{"compound": "HfZrSn (10-10) surface", "space_group": "P-62m", "system": "film 6.7 angstroms in thickness", "method": "HSE06", "density of states within about 0.2 eV of the Fermi energy [states/eV per atom]": 0.849}
{"compound": "Ti5Mo (110) surface", "space_group": "P-1", "system": "film 10.5 angstroms in thickness", "method": "PBEsol", "density of states within about 0.2 eV of the Fermi energy [states/eV per atom]": 1.530}
{"compound": "ordered HfTa0.5Nb0.5Ge (001) surface", "space_group": "Immm", "system": "film 7.3 angstroms in thickness", "method": "rev-vdW-DF2", "density of states within about 0.2 eV of the Fermi energy [states/eV per atom]": 0.605}
{"compound": "fluorite-type AuIn2 (311) surface", "system": "film 9.9 angstroms in thickness", "method": "MGGAC", "density of states within about 0.2 eV of the Fermi energy [states/eV per atom]": 0.437}
{"compound": "Rh2CoAl (11-20) surface", "space_group": "P3m1", "system": "film 5.4 angstroms in thickness", "method": "r2SCAN", "density of states within about 0.2 eV of the Fermi energy [states/eV per atom]": 0.801, "spin polarization near the Fermi level [%]": -40.50, "highest spin moment of any atom [Bohr magnetons]": 2.067}
{"compound": "Y6RuGa2 (10-10) surface", "space_group": "P-62m", "system": "film 20.0 angstroms in thickness", "method": "PBEsol", "density of states within about 0.2 eV of the Fermi energy [states/eV per atom]": 1.174}
{"compound": "Sr4ZnIn3 (110) surface", "space_group": "P4/mmm", "system": "film 13.9 angstroms in thickness", "method": "HSE06", "density of states within about 0.2 eV of the Fermi energy [states/eV per atom]": 0.626}
{"compound": "Bi2SbTe (11-20) surface", "space_group": "R-3m", "system": "film 11.5 angstroms in thickness", "method": "HSEsol", "remark": "doubtful", "density of states within about 0.2 eV of the Fermi energy [states/eV per atom]": 0.189}
{"compound": "AuAg2SiSe4 (100) surface", "space_group": "I-42m", "system": "film 14.4 angstroms in thickness", "method": "PBEsol", "density of states within about 0.2 eV of the Fermi energy [states/eV per atom]": 0.555}
{"compound": "NbMnCoGa", "system": "(110) slab, approx. thickness 10 Å, Ni instead of the outermost Co", "method": "PBEsol", "density of states within about 0.2 eV of the Fermi energy [states/eV per atom]": 0.730, "spin polarization near the Fermi level [%]": -39.28, "highest spin moment of any atom [Bohr magnetons]": 2.775}
{"compound": "UFe2Si2", "space_group": "I4/mmm", "method": "PBEsol+SOC", "density of states within about 0.2 eV of the Fermi energy [states/eV per atom]": 1.073, "highest spin moment of any atom [Bohr magnetons]": 0.131, "magnitude of the largest atomic orbital magnetic moment [Bohr magnetons]": 0.155}
{"compound": "TiTaAl (10-10) surface", "space_group": "P63/mmc", "system": "film 3.9 angstroms in thickness", "method": "HSE12", "density of states within about 0.2 eV of the Fermi energy [states/eV per atom]": 0.647}